Simulation summary

HSE06 run on beta-gallia, defect pair of substitutional sulfur on the oxygen site and substitutional lithium on the gallium site (SO–LiGa), most stable geometry for each charge state (remark: not checked against measurements) finished: lowest eigenvalue of the elastic dipole tensor in charge state +2, with the Fermi level at the VBM (positive for lattice expansion) = 5.9 eV, middle principal elastic dipole moment at charge +2, Fermi level at VBM (sign convention: positive expands the crystal) = 14.5 eV, maximum principal elastic dipole, charge +2, EF − E_VBM = 0 (positive for expansion) = 28.8 eV
rev-vdW-DF2 run on CF2 adsorbed on bare Ag(111), coverage 0.87 per nm², intact finished: shortest C-Ag bond length between adsorbate and surface = 2.25 Å
PBEsol run on (101)-oriented alpha-cristobalite SiO₂ with 4.9 Q3 Si-OH surface sites per nm², band of the wag of CH2 bonded to C and N (mixed with the umbrella of CH3 bonded to C; 4 modes per cell) at the reacting site after the step O-H* + Hf(NEt2)4 → O-Hf(NEt2)3* + HNEt2, 1.6 nm² supercell (remark: not checked against measurements; the product may have lower forms; rough, from few k-points) finished: IR band intensity per simulation cell (sum over both field directions parallel to the surface) = 130 km/mol
PBEsol ΔSCF on HSE06 geometries run on a-Al₂O₃/a-InGaZnO₄ stack, Ga atom (bonded to 4 O at 1.82 to 1.87 Å; 1.8 Å from the defect's centre; 2.5 Å into the amorphous InGaZnO4 from the interface) at an O vacancy (charge +2; 3.9 Å into the amorphous InGaZnO4 from the interface) in a stack (remark: atoms' shifts narrowly missed their lab check; one small model of the interface; includes a wider rearrangement of the stack; an unsure alignment) finished: Ga 2p core-level shift with respect to the mean binding energy in the interior of a-InGaZnO₄ without the defect = -0.09 eV, initial-state contribution to the Ga 2p core-level shift relative to the mean line position inside defect-free amorphous InGaZnO₄ = -0.04 eV, Ga 2p CLS, screening part (ref. mean line inside defect-free a-InGaZnO₄) = -0.05 eV
r2SCAN+rVV10 run on regular silicon–oxygen bond near the interface of nitrided SiO₂ on silicon(001), 0.9 Å into the amorphous SiO2 from interface 1, total charge 0, reaction: among the atoms of Si-O + H2O, a step that breaks O-H and forms Si-O and O-H (remark: one path at one site in one model; the reactants have a lower arrangement; not checked against measurements) finished: reaction energy = 1.46 eV
PBE0-D3(BJ)/SMD//B3LYP-D4 run on hydrolytic cleavage of the molybdenum–oxygen bond of the MoO₃ model compound MoO₂(OH)-OMoO₂OH by H₃O⁺ in aqueous acid, no extra explicit H2O, [etchant] = 1 M, hydrolytic pathway (remark: this method missed its lab check; in ωB97M-V/SMD it lies below a neighboring minimum, so is no barrier from that side; includes the metal's uptake of water; the metal may hold too few waters; with so few waters the separated reactants lie too high, so the etchant seems too reactive; forms with a further bridge, which can be much lower, were left out) finished: Gibbs free energy of activation for Mo–O bond cleavage at 25 °C relative to the separated reactants = 42.5 kJ/mol
r2SCAN-D4//ωB97X-D3(BJ) run on gas-phase DI process e⁻ + TeH(NiPr₂) → 2e⁻ + TeH⁺ + NiPr₂ (remark: not checked against measurements) finished: thermodynamic threshold (T = 0 K) = 10.43 eV
DD-PBE0 on HSE06 geometries run on diamond cubic Si (Fd-3m), Se on Si's site next to interstitial H, charge 0, spin 1/2, about C3v symmetry, nucleus: H with 1 Si at 1.53 Å, part of the defect, 5.96 Å from the atom with the most spin (remark: the cell is far too small for this state) finished: ¹H Fermi contact coupling = 9.14 MHz, ¹H dipolar hyperfine coupling T (A∥ = a_iso + 2T) = 0.08 MHz, N↑ − N↓ in the atom's Voronoi cell = 0.005 electrons
r2SCAN ΔSCF on r2SCAN+rVV10 geometries run on clean Co(0001), Co atom (in C11H10Co2O5; bonded to 4 C, and to 4 Co of the surface) of the adsorbed product of the step CCTBA → CO* + C11H10Co2O5* (CCTBA dissociates at its Co-C bond), at a coverage of 1.19/nm² (remark: its lab check passed, but had no case like this; its calibration, in a metal, may not carry over; the product may have lower forms; about the mean of a spin-split line; less sure for a transition metal in a compound) finished: Co 2p3/2 core-level binding energy (CLBE, Fermi-level reference, aligned to one measured peak) = 778.98 eV
rev-vdW-DF2//r2SCAN+rVV10 run on ZrCl₄ on hydroxylated α-Al₂O₃(0001) (5.1 terminal OH, 5.1 bridging OH per nm²), non-dissociative adsorption, θ = 0.73 nm⁻² (remark: not checked against measurements; a bond of the surface opens) finished: adsorption energy, negative when adsorption is favourable = -1.74 eV
r2SCAN ΔSCF run on baddeleyite-type hafnium dioxide, defect pair of substitutional sulfur on the oxygen site and substitutional indium on the hafnium site (SO–InHf), charge +1, on the O site with 3 Hf at 2.04 to 2.14 Å, atom: S with 1 O at 1.71 Å, 1 In at 2.42 Å and 4 Hf at 2.51 to 3.32 Å, part of the defect (remark: such values missed their lab check, which had only other elements) finished: S 2p XPS chemical shift vs. S on the O site (q = 0) = 2.89 eV, S 2p initial-state CLS vs. S_O (q = 0) = 2.88 eV, final-state relaxation contribution to the S 2p BE shift (reference: S on the O sublattice at charge 0) = 0.01 eV
HISS run on O vacancy with added F near the interface of nitrided SiO2 on the polar faces of 4H-SiC, nitrided SiO₂/4H-SiC(0001) Si-face interface 1, 0.9 Å into the amorphous SiO₂ (remark: one site in one model; the same calculation in HSE06 missed its lab check) finished: thermodynamic charge-state transition energy (+1/0) measured from the valence band top of 4H-SiC = 2.67 eV, thermodynamic charge-state transition energy (0/-1) measured from the valence band top of 4H-SiC = 3.32 eV